Computed values

* non-crystalline Ga-Zn oxide of metal composition Ga:Zn = 5:1, O atom (bonded to 2 Ga; to 3 Ga without the defect; 1.48 Å from the defect) at interstitial H (charge -1; as a hydroxyl; nearest metals Ga at 2.4 Å, Zn at 2.5 Å, Zn at 2.5 Å, Ga at 2.6 Å and Ga at 2.7 Å): DFT (r2SCAN) (remark: such values missed their lab check; a learned potential made the glass; metals trap two of the electrons; includes a lasting rearrangement of the glass) quadrupole coupling C_Q of ¹⁷O -4.67 MHz, field-gradient asymmetry η 0.54